Simulation summary

orthorhombic HfCo$_6$Al$_5$ [Cmmm, no. 65] / r2SCAN / calculated band gap: 0.00 eV